Simulation summary

* monolayer ZrOI₂ in the NbOI₂ structure, optimized from a polar starting geometry: r²SCAN (remark: the same calculation in r2SCAN+rVV10 missed its lab check; it has no polar well) polar displacement of the metal atoms along the metal–oxygen chains 0.000 Å
* monolayer TiOCl₂ in the NbOI₂ structure, optimized from a polar starting geometry: r2SCAN+rVV10 (remark: this method missed its lab check; another form is lower than the polar one) polar displacement of the metal atoms along the metal–oxygen chains 0.190 Å
* NbOI₂-type monolayer NbOI₂, with +1% biaxial strain applied, after relaxing an initially polar structure: r²SCAN (remark: the same calculation in r2SCAN+rVV10 missed its lab check) polar displacement of the metal atoms along the metal–oxygen chains 0.170 Å